Crystal  Case  Functional  Product-state bond length of the newly formed V–O bond [Å]  Product-state bond length of the newly formed H–O bond [Å]
α-cristobalite SiO2(101) with 4.9 single silanols per nm²  reaction O-VOCl2* + H2O → O-VOCl(OH)* + HCl (co-reactant's ligand exchange; following O-H* + VOCl3 → O-VOCl2* + HCl; the grafted V is bonded to one O of the surface), 1.63 nm² cell  r²SCAN+rVV10  1.76  0.97